With DFT-HSE06, we obtain for La<sub>Sr</sub> in scheelite WSrO<sub>4</sub> (remark: further charges may be stable) an ε(1+/0) − E<sub>v</sub> of 5.20 eV and an E<sub>c</sub> − ε(1+/0) of 0.85 eV.
Calculations on the Ag–Si antisite pair in tetragonal Ag<sub>2</sub>SrSi<sub>2</sub> in I4/mmm (charge: 0) with DFT-r2SCAN yield a formation energy of a pair of neighbouring anti-site defects of 0.74 eV.
With DFT-r2SCAN, we obtain for the (10-10) facet of hexagonal AuScGe in P6<sub>3</sub>mc (AuGe-terminated, with 2 Sc beneath) a mean tensile surface stress (τ<sub>11</sub> + τ<sub>22</sub>)/2 of 2.3 N/m.
Calculations on W<sub>Hf</sub>-Vac<sub>O</sub> in m-HfO<sub>2</sub> with DFT-HSE06 yield an association energy (W<sub>Hf</sub><sup>1-</sup> + Vac<sub>O</sub><sup>1-</sup> → (W<sub>Hf</sub>-Vac<sub>O</sub>)<sup>2-</sup>, > 0 is attractive) of 1.56 eV.